Simulation summary

| Formula | Space group | System | Method | Remark | Result |
|---|---|---|---|---|---|
| Ta-Nb compound Ta₅Nb | P4/mmm, no. 123 | - | r2SCAN+rVV10 | - | formation energy per atom 0.00 eV/atom |
| Al₄SiSnTe₂ | I-4, no. 82 | - | PET-OMat-S (machine-learned potential) | - | average volume per atom 29.0 Å³ per atom |
| Sc-Zr-Ru-Rh compound ScZrRuRh | P4mm, no. 99 | - | hybrid DFT (HSE06) | doubtful | N(E) within ~0.2 eV of EF 0.242 states/eV per atom; mean carrier speed at the Fermi energy 3.309 10⁵ m/s |
| Zr-Ti-Cu compound Zr₂TiCu | P4/mmm, no. 123 | (100) in-plane biaxial strain of +3%, no out-of-plane cell relaxation | SCAN | - | N(E) within ~0.2 eV of EF 0.822 states/eV per atom; mean carrier speed at the Fermi energy 2.694 10⁵ m/s |
| AgBF₄ | Cmcm, no. 63 | - | hybrid DFT (HSE06) | - | formation energy per atom -2.48 eV/atom |
| Bi₂Ge₂Se₅ | R3m, no. 160 | - | r2SCAN-L | doubtful: the gap is so narrow that the bands may be crossed or inverted | calculated band gap 0.14 eV |
| CdHgZn2Se4 | Amm2 | - | hybrid DFT (HSE06) | - | calculated lowest direct bandgap 1.282 eV |
| In₂LuAlS₆ (indium lutetium aluminum sulfide) | R3, no. 146 | in the unit cell of Y₂LuAlS₆ | DFT (PBEsol) | - | calculated lowest direct bandgap 1.448 eV |